palmierite-type Ba3Nb2O8 (space group R-3m), hydrogen substitutional on oxygen (H_O) (2-fold site), 1 in 16 by PBEsol -> total spin moment per cell 1 μ_B, max. atomic spin moment m_s 0.220 μ_B
Rb2Li2ZnCdSe4 (space group C222) by r2SCAN -> ΔE_f -1.24 eV per atom
hexagonal Au9Ga2Bi (space group P6/mmm), silicon substitutional on gallium (Si_Ga), 1 in 6 by HSE06 -> substitution energy 0.82 eV
tetragonal ordered Mg0.5Cd0.5S (space group P-4m2), copper substitutional on magnesium (Cu_Mg), 1 in 8 by OFR2 -> total spin moment per cell 1 μ_B, max. atomic spin moment m_s 0.402 μ_B
TaNb11 (space group P2/m) by HSEsol -> calculated band-gap energy 0.00 eV
orthorhombic BaCaZnAs2 (space group Cmc2_1) by HSE06 -> volume per atom 26.9 Å^3/atom
Pd8Si (space group I4/mmm) by vdW-DF-C09 -> mean density of states in a window of roughly ±0.4 eV centred on E_F 0.999 states/eV per atom
Heusler TiCo2Al, gallium substitutional on aluminum (Ga_Al), 1 in 8 by PET-OMat-S (machine-learned potential) -> substitution energy 0.41 eV
tetragonal Pd5SnSe2 (space group I4/mmm), freestanding sheet, 1 layer by rev-vdW-DF2 (remark: doubtful) -> mean density of states in a window of roughly ±0.2 eV centred on E_F 0.485 states/eV per atom
monoclinic Zr4CuN2 (space group P2_1/m), hafnium substitutional on zirconium (Hf_Zr) (16-fold site), 1 in 16 by HISS -> mean density of states in a window of roughly ±0.4 eV centred on E_F 0.297 states/eV per atom
HfZrCGe (space group P-6m2), neutral Zr-on-Ge antisite (next to 6 Hf), 32-atom cell by r2SCAN -> average displacement of first-nearest-neighbor atoms away from the defect site 0.065 Å, largest displacement of a host atom 0.082 Å
trigonal MgLaNi2P2 (space group P-3m1), (11-20) slab, 4.0 Å film by N12 -> E_vac − E_F 3.21 eV